Computed values

Langmuir–Hinshelwood step cyclo[C(C(CH<sub>3</sub>)<sub>2</sub>)CHCHC(CH<sub>3</sub>)CHCH](a) + O(a) → cyclo[C(C(CH<sub>2</sub>)(CH<sub>3</sub>))CHCHC(CH<sub>3</sub>)CHCH](a) + OH(a) over Ru(0001); rev-vdW-DF2 (remark: this method missed its lab check); E<sub>a</sub> relative to separately adsorbed reactants 1.48 eV